Computed values

We ran r2SCAN0 on BaHo2ZnO5 (space group Pnma) (remark: of the electrons alone, at long wavelengths) and found that its refractive index is 1.96 and its birefringence is 0.0152.
When chalcopyrite cadmium silicon arsenide is calculated with r2SCAN0 (remark: of the electrons alone, at long wavelengths), the refractive index is 3.10 and the birefringence is 0.0247.
When potassium chromate (space group Pnma, No. 62) is calculated with r2SCANh (remark: of the electrons alone, at long wavelengths), the refractive index is 1.62 and the birefringence is 0.0183. In the lab, K2CrO4 (Pnma) shows a refractive index of 1.74 (orthorhombic, at 589 nm, 298 K, anisotropic crystal).
When γ-copper(I) bromide (on the r2SCAN structure) is calculated with r2SCAN with independent particles and HSE06's gap, at long wavelengths, the refractive index is 2.11 and the birefringence is 0.000. In the lab, it shows a refractive index of 2.12 (printed as n_e).
We ran PBE0 on cubic barium fluoride (remark: of the electrons alone, at long wavelengths) and found that its refractive index is 1.48 and its birefringence is 0.000. Experimentally, it has a refractive index of 1.49 (at 325 nm).
We ran revPBE on antifluorite Mg2Ge (space group Fm-3m) (remark: of the electrons alone, at long wavelengths) and found that its refractive index is 4.13 and its birefringence is 0.000. Measurements on it find a refractive index of 3.9 (at 550 nm, approximate value).
We ran HSEsol on MnNb2O6 (space group Pbcn) (remark: of the electrons alone, at long wavelengths) and found that its refractive index is 2.21 and its birefringence is 0.0994.
When yttrium gallium garnet (Y3Ga5O12) is calculated with RPBE (remark: of the electrons alone, at long wavelengths), the refractive index is 2.04 and the birefringence is 0.000. Experiment gives it a refractive index of 1.93 (single crystal, at 633 nm).
We ran BLYP on hexagonal perovskite Ba5O15Ta4 (remark: of the electrons alone, at long wavelengths) and found that its refractive index is 2.14 and its birefringence is 0.121.
When neodymium dititanate (space group P2_1, No. 4) is calculated with HSE06+D3 (remark: of the electrons alone, at long wavelengths), the refractive index is 2.17 and the birefringence is 0.0929.
We ran LDA on F12H24N6O12S3Sb4 (space group P3, No. 143) (remark: of the electrons alone, at long wavelengths) and found that its refractive index is 1.67 and its birefringence is 0.0217.
We ran PBE+D3 on B1 rubidium iodide (remark: of the electrons alone, at long wavelengths) and found that its refractive index is 1.68 and its birefringence is 0.000. In experiments on it, the refractive index is 1.647 (single crystal, at 589 nm, 298 K).
We ran PBE+D3 on tetragonal strontium tungstate (remark: of the electrons alone, at long wavelengths) and found that its refractive index is 1.88 and its birefringence is 0.0119. Experimentally, it has a refractive index of 1.8618 (at 589 nm, in the basal plane).
We ran RPBE on weissbergite (TlSbS2) (space group P-1) (remark: of the electrons alone, at long wavelengths) and found that its refractive index is 2.35 and its birefringence is 1.14.
When pyrite iron(II) disulfide is calculated with PBE0 (remark: of the electrons alone, at long wavelengths), the refractive index is 3.06 and the birefringence is 0.000. Measurements on it find a refractive index of 3.07.
When Mg3(BO3)2 (space group Pnnm) is calculated with LDA (remark: of the electrons alone, at long wavelengths), the refractive index is 1.71 and the birefringence is 0.0206. In the lab, it shows a refractive index of 1.6748 (kotoite, orthorhombic, at 589 nm, greatest principal value).
We ran BLYP on bismuth telluroiodide (space group P3m1, No. 156) (remark: it relaxed far from the starting structure; of the electrons alone, at long wavelengths) and found that its refractive index is 2.39 and its birefringence is 1.31.
We ran r2SCAN with independent particles and r2SCAN's gap, at 589 nm on rock-salt barium oxide (space group Fm-3m, No. 225) (on the r2SCAN structure) and found that its refractive index is 2.08 and its birefringence is 0.000. Experimentally, BaO (Fm-3m) has a refractive index of 1.98 (rock-salt, at 589 nm).
We ran revPBE+D3 on barium zinc pyrophosphate (space group P-1, No. 2) (remark: of the electrons alone, at long wavelengths) and found that its refractive index is 1.74 and its birefringence is 0.0477.
We ran B3LYP on magnesium thiogallate (space group C2/c, No. 15) (remark: of the electrons alone, at long wavelengths) and found that its refractive index is 2.22 and its birefringence is 0.100.
We ran r2SCAN+U+rVV10 with independent particles and G0W0's gap on lawrencite (FeCl2) (space group R-3m) (on the r2SCAN+U+rVV10 structure) (remark: at long wavelengths) and found that its refractive index is 1.97 and its birefringence is 0.0979. In experiments on it, the refractive index is 1.57 (lawrencite, at 589 nm).
We ran revPBE on orthorhombic lead hafnate (space group Pbam, No. 55) (remark: of the electrons alone, at long wavelengths) and found that its refractive index is 2.43 and its birefringence is 0.0553.
When rock-salt MgS (space group Fm-3m) (on the r2SCAN structure) is calculated with r2SCAN with independent particles and HSE06's gap, at 589 nm, the refractive index is 2.32 and the birefringence is 0.000. Measurements on it find a refractive index of 2.27 (halite structure, at 589 nm).
When Sr2CuO2Br2 (space group I4/mmm) (on the r2SCAN+rVV10 structure) is calculated with r2SCAN+rVV10 with independent particles and r2SCAN+rVV10's gap (remark: at long wavelengths), the refractive index is 2.36 and the birefringence is 0.500.
We ran BLYP on 6H-perovskite Ba3MgO9Sb2 (remark: of the electrons alone, at long wavelengths) and found that its refractive index is 1.98 and its birefringence is 0.0468.
We ran B3LYP on B2 thallium(I) bromide (remark: of the electrons alone, at long wavelengths) and found that its refractive index is 2.16 and its birefringence is 0.000. Experiment gives TlBr (Pm-3m) a refractive index of 2.384 (CsCl type, at 650 nm).
When double perovskite barium zinc tungstate is calculated with r²SCAN (remark: of the electrons alone, at long wavelengths), the refractive index is 2.13.
We ran PBE0 on spinel manganese ferrite (space group Fd-3m, No. 227) (remark: of the electrons alone, at long wavelengths) and found that its refractive index is 2.29 and its birefringence is 0.000. As measured, it has a refractive index of 2.3 (jacobsite, at 589 nm).
When rock-salt sodium chloride is calculated with HSE06+D3 (remark: of the electrons alone, at long wavelengths), the refractive index is 1.56 and the birefringence is 0.000. Measurements on NaCl (Fm-3m) find a refractive index of 1.54 (rock salt, at 2000 nm).
We ran BLYP on BaGd2ZnO5 (space group Pnma) (remark: of the electrons alone, at long wavelengths) and found that its refractive index is 2.16 and its birefringence is 0.0316.
We ran HSE06 on CuSO4 (space group Pnma) (on the r2SCAN+D4 structure) (remark: on the structure from r²SCAN+D4, of the electrons alone, at long wavelengths) and found that its refractive index is 1.74 and its birefringence is 0.0204. Experiment gives CuSO4 (Pnma) a refractive index of 1.733 (at 589 nm, 298 K).
When B1 calcium sulfide is calculated with r²SCAN (remark: of the electrons alone, at long wavelengths), the refractive index is 2.14 and the birefringence is 0.000.